hybrid DFT (HSE06) predicts that BaB2O4 (space group Pbcn) has a computed minimum direct band gap of 6.51 eV.
DFT (r2SCAN) gives the (001) surface of Y3Pd3Ga8 (space group Immm) a surface formation energy of 1.3 J/m2.
RPBE gives a (111) slab of GaZnPt₂ (space group No. 123) (slab: large) a RPBE adsorption energy of H of -0.15 eV, a RPBE adsorption energy of S of -0.82 eV and a DFT-RPBE ΔΔE_ads(H − S) of 0.67 eV.
r2SCAN+rVV10 gives Be₃ZnSe₃S (space group No. 31) a V/N of 18 Å³/atom.
HSE06+D3 gives AlLaAs₂ (space group No. 122) a formation energy from the elements of -1.0 eV per atom.
hybrid DFT (HSE06) gives Cd₂Ca₃As₂Se₂ (space group No. 166) a computed Eg of 1.9 eV.
DFT (r2SCAN) gives Mo₂CS₂ (space group No. 63) a V/N of 20 Å³/atom.
DFT (r2SCAN) predicts that Gd4V3O4Se5 (space group R-3m) has a net magnetic moment μ of 0.0 μ_B/atom.
DFT (r2SCAN) gives the (015) surface of RePt2 (space group Immm) an electron work function of 5.5 eV.
HSE06+D3 gives wurtzite beryllium monosulfide a computed Eg of 4.5 eV. As measured, BeS (F-43m) has a band gap of 5.5 eV.
r2SCAN+rVV10 predicts that a (110) slab of ordered GaSb₀.₂₅As₀.₇₅ (space group No. 215) has a surface formation energy of 0.8 J/m2.
r2SCAN+rVV10 gives a (111) slab of Cs₂GeCl₄ (space group No. 12) a surface formation energy of 0.2 J/m2.
r2SCAN+rVV10 gives MnC₄O₅N (space group No. 15) a net magnetic moment μ of 0.0 μ_B/atom.
DFT (r2SCAN) gives aluminium chromate (space group No. 60) an elastic shear modulus of 57 GPa and a modulus of elasticity of 137 GPa.
PBE0 gives MgBa₃Si₂O₈ (space group No. 164) a computed minimum direct band gap of 7.52 eV and a density of 5.19 g/cc.
DFT (r2SCAN) gives Hg₂Be₈Po₇Te₃ (space group No. 1) a K0 of 49 GPa.